First-principles data

1. Cu2In3Sb2 in C2/m: DFT-HSE06 formation energy 0.1 eV per atom
2. tantalum niobium tungsten selenide TaNb2WSe8 in Pmm2, #25: OFR2 (remark: doubtful: it includes the strain energy of another functional's geometry) formation energy -0.8 eV per atom
3. CdPbTeO6 in P312, #149: DFT-r2SCAN formation energy -1.1 eV per atom
4. Nb-Zn compound Nb4Zn3 in P6/mmm, #191: PET-OMat-S (machine-learned potential) formation energy -0.1 eV per atom
5. Ca4RhIn3 in Pmm2: AM05 (remark: doubtful: it includes the strain energy of another functional's geometry) formation energy -0.4 eV per atom
6. Sr-Mn-Sn compound SrMnSn3 in Pm-3m, #221: SevenNet-l3i5 (machine-learned potential) (remark: not the ground state) formation energy -0.2 eV per atom
7. WTiSiC3 in P3m1, #156: MS-PBEl formation energy 0.2 eV per atom
8. Zr-Pd-Ga compound ZrPd5Ga in P4/mmm, #123: DFT (LDA) (remark: doubtful: it includes the strain energy of another functional's geometry) formation energy -0.7 eV per atom